Ti₄GeC₂P (P6̄m2, no. 187) by DFT (PBEsol) => lowest optical phonon frequency at Γ (imaginary shown as negative) 112.2 cm⁻¹, ab-plane electron-phonon resistivity at 300 K 15.29 uOhm cm, phonon-limited resistivity along the c axis at 300 K 25.07 uOhm cm, λ 0.197, mean free path le of conduction electrons at 300 K 11.31 nm